CsNaAl2Cl8 (space group R-3); r2SCAN+rVV10; computed bandgap 6.26 eV